Simulation summary

Within HSE, interstitial H near the SiO₂/Si₀.₇₅Ge₀.₂₅(001) interface, with the Si₀.₇₅Ge₀.₂₅ strained to Si (site in a-SiO₂ at 0.9 Å from interface no. 2, bound to 1 O in the +1 state and to 1 Si in the -1 state) (remark: one site in one model; its rebonding leaves an atom further out short of a bond; a lower state of another sort isn't counted; this method missed its lab check) is found to have an ε(0/-1) − E_VBM, Si₀.₇₅Ge₀.₂₅ of 0.64 eV, a trap level (0/-1) below E_C of Si₀.₇₅Ge₀.₂₅ of 0.28 eV, a thermodynamic transition level ε(0/-1) relative to the valence band maximum of amorphous SiO₂ of 4.97 eV and an E_c − E(0/-1), amorphous SiO₂ of 2.51 eV.